Computed values

According to GAM, the (11-20) face of rhombohedral KLaSSe (R3m) (8.6 Å thick film) has an E_vac − E_VBM of 4.44 eV. According to r2SCAN meta-GGA, a Ga-on-Cd substitution (site 1 of 7) in trigonal ordered Cd0.875Hg0.125Se0.875Te0.125 (P3m1) (1 out of 21) has a substitution energy E_sub of 0.96 eV. According to r2SCAN+rVV10, a Fe-on-vanadium substitution in cubic VRh3 (Pm-3m) (25% Fe-doped) has a mean density of states in a window of roughly ±0.4 eV centred on E_F of 0.732 states/eV per atom, an electron spin polarization in an energy window around E_F of 6.53 %, a total spin moment m_s of the cell of 4.04 μ_B and a maximum atom-resolved spin moment of 3.413 μ_B. According to HSE06 hybrid DFT, MgZr5ScSn (Amm2) has a mean density of states in a window of roughly ±0.4 eV centred on E_F of 0.778 states/eV per atom and a mixing energy relative to MgZr6Sn and MgSc6Sn in the P-6m2 structure of 20.88 meV/atom.